Simulation summary

We ran r²SCAN on an O atom (bonded to 2 In and 2 Zn; 2.78 Å from the defect) at an O vacancy (charge 0; the missing O was bonded to 1 In and 3 Zn; nearest metals Zn at 1.6 Å, In at 1.6 Å, Zn at 2.3 Å, Zn at 3.0 Å and Zn at 3.1 Å) in low-density amorphous structure of InGaZnO4 at 4.75 grams per cubic centimetre (remark: such values missed their lab check; a learned potential made the glass; includes a lasting rearrangement of the glass) and found that its ¹⁷O NMR quadrupolar coupling parameter C_Q is 2.32 MHz and its EFG asymmetry parameter η is 0.64.